{"formula": "crystalline Nb3Zr/a-HfO2", "xc": "r²SCAN with HSE06 band edges", "remark": "a learned potential made the glass; doubtful", "p-type Schottky barrier height [eV]": 4.306}
{"formula": "Pnma Co2Si(100) on Fm-3m TaC(100)", "xc": "r²SCAN+rVV10", "W_sep [J/m^2]": 4.33, "minimum atom–atom distance between film and substrate [Å]": 1.83, "contact potential difference [eV]": 0.49}
{"formula": "PbHfO3/SrxPb1−xHfO3 (x = 0.5) heterostructure on a (001) SrZrO3 substrate", "xc": "a dielectric-dependent hybrid + SOC", "valence-band edge of PbHfO3 above that of Sr0.5Pb0.5HfO3 [eV]": 0.050, "calculated band gap of PbHfO3 [eV]": 3.497, "calculated band gap of Sr0.5Pb0.5HfO3 [eV]": 4.297}
{"formula": "TiW(110) [bcc (110)]/Ba2TiO4(10-1)", "xc": "r²SCAN+rVV10", "remark": "this method failed a lab check: work of separation", "W_sep [J/m^2]": 1.89}
{"formula": "As in place of Si at the interface of NiSi(101) on Si(111)", "case": "1.95×10¹⁴ per cm²", "xc": "r²SCAN", "remark": "a lone dopant may differ; an idealized interface; this method failed its lab check", "ΦBn [eV]": 0.45, "Schottky barrier height for holes [eV]": 0.33}
{"formula": "H as an interstitial at the interface of TiC(111) on 4H-SiC(0001)", "case": "3.05×10¹⁴ per cm²", "xc": "r²SCAN", "remark": "a nearly equal site gives another shift; the reference site may not be converged; a lone dopant may differ; an idealized interface; this method failed its lab check on Si and Ge", "E_seg (bulk 4H-SiC → interface) [eV]": -2.69, "interface segregation energy with respect to a bulk-like site in TiC [eV]": -0.62, "partition energy, bulk TiC minus bulk 4H-SiC [eV]": -2.07}
{"formula": "AlSb(001)/Na interface", "xc": "r²SCAN with HSE06 band edges", "remark": "this method failed a lab check: a barrier's change between two contacts on one III–V crystal; this method failed a lab check: a barrier's change between two nitrides or other such compounds on Si or Ge", "n-type Schottky barrier height [eV]": 0.87, "p-type Schottky barrier height [eV]": 0.70}
{"formula": "CuScO2(11-20)/BaHfN2(001) interface", "xc": "r²SCAN+rVV10 with HSE06 band edges", "valence-band edge of CuScO2 above that of BaHfN2 [eV]": -0.34, "conduction-band edge of CuScO2 above that of BaHfN2 [eV]": 1.17}
{"formula": "LiGa(111)/AuSn(0001)", "xc": "r²SCAN+rVV10", "minimum atom–atom distance between film and substrate [Å]": 2.49, "contact potential difference [eV]": -1.62}
{"formula": "VB(010) on top of Bi2Se3(0001)", "xc": "r²SCAN+rVV10 with HSE06 band edges", "remark": "this method failed a lab check: a barrier's change between two metals on one substrate", "p-type Schottky barrier height [eV]": 0.92}
{"formula": "CaMg2Sb2(0001)/Cu2SiSe3(010)", "xc": "r²SCAN+rVV10", "W_sep [J/m^2]": 0.71, "minimum atom–atom distance between film and substrate [Å]": 2.52, "interface dipole [eV]": -1.29}
{"formula": "Ni2In3 on CdTe(001)", "xc": "r²SCAN with HSE06 band edges", "remark": "this method failed its lab check", "n-type Schottky barrier height [eV]": 0.13, "p-type Schottky barrier height [eV]": 1.12}
{"formula": "Ta6S(10-1) on top of HfSe3(001)", "xc": "r²SCAN+rVV10 with HSE06 band edges", "remark": "this method failed a lab check: a barrier's change between two metals on one substrate", "n-type Schottky barrier height [eV]": -0.02, "p-type Schottky barrier height [eV]": 0.85}
{"formula": "I4/mmm MoSi2(001) on Fm-3m HfO2(111)", "xc": "r²SCAN+rVV10", "minimum atom–atom distance between film and substrate [Å]": 1.69, "interface dipole [eV]": 0.43}
{"formula": "BaGeO3(001)/TiO2(101) (I41/amd) interface", "xc": "r²SCAN+rVV10 with HSE06 band edges", "valence-band edge of BaGeO3 above that of TiO2 [eV]": 0.05, "conduction-band edge of BaGeO3 above that of TiO2 [eV]": 1.96}
{"formula": "Ti2AlC(0001)/In4Sn3O12(001)", "xc": "r²SCAN+rVV10", "minimum atom–atom distance between film and substrate [Å]": 1.98, "interface dipole [eV]": -0.21}